| compound | space group | functional | result |
|---|---|---|---|
| SrHg2Br6 | C2/m | r2SCAN+rVV10 | energy above the hull (EAH) 62 meV atom⁻¹; atomization energy per atom 2.48 eV per atom; density ρ 5.50 g cm⁻³; formation enthalpy with spin-orbit coupling -1.104 eV per atom |
| double perovskite barium manganese tungstate | #225 | GW (G0W0 from r2SCAN) | calculated VBM–CBM gap 3.19 eV |
| LiRh3Si2 | #164 | DFT-r2SCAN | C_abs/V of a small sphere in water (400–700 nm) 14 μm²/μm³; C_abs/V of a small sphere in water (700–1350 nm) 6.9 μm²/μm³ |
| PbTiF5 | #15 | r2SCAN+U | Pb 6s PDOS per atom integrated over occupied states 1.9; barycentre of the filled part of the Pb 6s band referenced to the valence band edge E_v -6.83 eV; Pb 6p PDOS per atom integrated over occupied states 0.6; barycentre of the filled part of the Pb 6p band referenced to the valence band edge E_v -6.27 eV; Ti 3d PDOS per atom integrated over occupied states 1.9; barycentre of the filled part of the Ti 3d band referenced to the valence band edge E_v -3.39 eV |
| CoGa2F9 | #12 | r2SCAN+U | unsigned quadrupole coupling constant (QCC) of Ga 9.06 MHz; highest NQR transition frequency for Ga 4.53 MHz |
| Ba2BePaS5 | #4 | r2SCAN+rVV10 | formation energy from the elements -1.99 eV per atom |
| Ni2IrPt | #123 | DFT-r2SCAN | density of electronic states at ε_F 0.76 per eV per atom |
| Zn3Fe4Mo6O24 | #2 | r2SCAN+U | atomic volume 13.9 Å^3/atom |
| Rb3ThCl7 | #8 | r2SCAN+rVV10 | formation energy from the elements -2.44 eV per atom |
| V4SiC2P | #187 | DFT-r2SCAN | avg. Bader vol. (V) 8.5 Å³; avg. Bader vol. (Si) 17.3 Å³; avg. Bader vol. (C) 10.8 Å³; avg. Bader vol. (P) 16.1 Å³ |
| BaHfWN4 | #11 | DFT-r2SCAN | unsigned quadrupole coupling constant (QCC) of Hf 1777 MHz; highest NQR transition frequency for Hf 381 MHz; V_zz at the W nucleus -33.6 ×10²¹ V/m²; asymmetry parameter η of the W EFG tensor 0.26 |
| RbBiCo2Cl8 | #148 | r2SCAN+U+rVV10 | m* of holes parallel to the (001) plane 7.8 m_0; m_h* along c 39 m_0 |